First-principles data

Calculations on CaLaTe2 (P63/mmc) with r2SCAN+rVV10 yield a net magnetization of 0.0 Bohr magnetons per atom.
With r2SCAN+rVV10, we obtain for monoclinic Rb<sub>2</sub>HgU<sub>3</sub>S<sub>8</sub> (rubidium mercury uranium sulfide) (Cm) a net magnetization of 0.3 Bohr magnetons per atom.
Calculations on FeCoRhGa (F-43m) with DFT-r2SCAN yield a net magnetization of 1.2 Bohr magnetons per atom.
With r2SCAN+rVV10, we obtain for monoclinic Li<sub>3</sub>USn<sub>2</sub>Te<sub>6</sub> (lithium uranium tin telluride) (C2/m) a net magnetization of 0.0 Bohr magnetons per atom.
Calculations on tetragonal CaLaCu<sub>2</sub>O<sub>5</sub> (calcium lanthanum copper oxide) (P4/mmm) with DFT-r2SCAN yield a net magnetization of 0.0 Bohr magnetons per atom.
Calculations on rhombohedral KPuI<sub>6</sub> (potassium plutonium iodide) (R-3) with r2SCAN+rVV10 yield a net magnetization of 0.0 Bohr magnetons per atom.
Calculations on monoclinic FePuF<sub>5</sub> (iron plutonium fluoride) (C2/c) with r2SCAN+U yield a net magnetization of 0.0 Bohr magnetons per atom.
Calculations on V4Ge2N (Pbam) with DFT-r2SCAN yield a net magnetization of 0.0 Bohr magnetons per atom.